First-principles data

gas-phase reaction SiF(OH)3 → SiF(OH)2 + OH
functional: a collision-limit estimate on ωB97M(2)//PBE0-D3(BJ)
remark: not checked against measurements
log10 of an upper bound on the high-pressure rate constant in s⁻¹ at 200 °C: -45.0
log10 of an upper bound on the high-pressure rate constant in s⁻¹ at 300 °C: -33.9
log10 of an upper bound on the high-pressure rate constant in s⁻¹ at 400 °C: -26.2